KN5 (Cmcm, orthorhombic) by r2SCAN → net spin moment 0.00 μB per atom
NiBr2 (R-3m, rhombohedral) by r2SCAN+rVV10 → net spin moment 0.00 μB per atom
Ba2CoNbO6 (P4/mbm, tetragonal) by r2SCAN+U → net spin moment 0.00 μB per atom
Cs2TaBr4F2 (C2/m, monoclinic) by r2SCAN+rVV10 → net spin moment 0.00 μB per atom
RbZnScF6 (F-43m) by r2SCAN → net spin moment 0.00 μB per atom
Rb2Mn5O10 (C2/m) by r2SCAN → net spin moment 0.00 μB per atom
Na2PuF6 (P-3) by HSE06 → net spin moment 0.44 μB per atom
As2O3 (P321, trigonal) by r2SCAN+D4 → net spin moment 0.00 μB per atom
Na3ScI6 (P-31c, trigonal) by r2SCAN+rVV10 → net spin moment 0.00 μB per atom
Mn2TlSbTe (Cmcm, orthorhombic) by r2SCAN → net spin moment 0.00 μB per atom
BaGa4 (I4/mmm, tetragonal) by r2SCAN → net spin moment 0.00 μB per atom
Ba2ZrTiO6 (Fm-3m) by r2SCANh → net spin moment 0.00 μB per atom
TmPt2Cd (Fm-3m, cubic) by PBE (remark: 4f moments left out) → net spin moment 0.00 μB per atom
TlFeSbI6 (P-1) by r2SCAN+rVV10 (remark: the magnetic order is undecided) → net spin moment 0.44 μB per atom
RhAsTe (P213) by r2SCAN+rVV10 → net spin moment 0.00 μB per atom
LaCuGa (Pnma, orthorhombic) by r2SCAN+rVV10 → net spin moment 0.00 μB per atom
LiMnCo2 (Fm-3m, cubic) by r2SCAN+rVV10 → net spin moment 0.00 μB per atom
LiMgScIrO6 (R3, rhombohedral) by r2SCAN → net spin moment 0.00 μB per atom
KVB2O6 (Cm, monoclinic) by r2SCAN → net spin moment 0.00 μB per atom
FeAl2O4 (I41/amd, tetragonal) by r2SCAN+rVV10 → net spin moment 0.00 μB per atom
ThV2Si2C (P4/mmm, tetragonal) by r2SCAN (remark: the magnetic order is undecided) → net spin moment 0.00 μB per atom
K2NiF4-type Cs2CdCl4 (I4/mmm) by HSEsol → net spin moment 0.00 μB per atom
V3Ni5Pt4 (I-4m2, tetragonal) by r2SCAN → net spin moment 0.00 μB per atom
Fe3NiP4 (Pm, monoclinic) by r2SCAN → net spin moment 0.20 μB per atom
A7 P (R-3m, rhombohedral) by r2SCAN+rVV10 → net spin moment 0.00 μB per atom
GaH2(BH4) (Cmcm, orthorhombic) by r2SCAN+D4 → net spin moment 0.00 μB per atom
Sc3OsAl5 (P-62m, hexagonal) by r2SCAN → net spin moment 0.00 μB per atom
MgNi2H4 (I4/mmm, tetragonal) by r2SCAN → net spin moment 0.00 μB per atom
Cr5Se7Cl (R3m, rhombohedral) by r2SCAN → net spin moment 1.15 μB per atom
Ta3Ni (Pm-3n, cubic) by PBE → net spin moment 0.00 μB per atom
Re2C (P63/mmc, hexagonal) by r2SCAN → net spin moment 0.00 μB per atom
YScAl2O6 (Pmc21) by PBE → net spin moment 0.00 μB per atom